{"compound": "FeRuB2", "space_group": "Imm2", "method": "r2SCAN meta-GGA", "compression modulus [GPa]": 292}
{"compound": "LaScPt2Ge2", "space_group": "P-3m1", "method": "SevenNet-l3i5 (machine-learned potential)", "V/N [Å^3/atom]": 20.3}